An interstitial hydrogen atom (H(i)) in MgZnTeSe (P3m1, trigonal) was studied in the study of a defect (r2SCAN, against HSE06's band edges), where its mid-gap defect formation energy in the most favourable chemical-potential limit equals 1.71 eV.
Within the study of a defect (r2SCAN, against HSE06's band edges), a phosphorus-for-sulfur substitution (P(S)) in Li6Hg3Al4SiS14 (P3, trigonal) is found to have a mid-gap defect formation energy in the most favourable chemical-potential limit of 0.93 eV.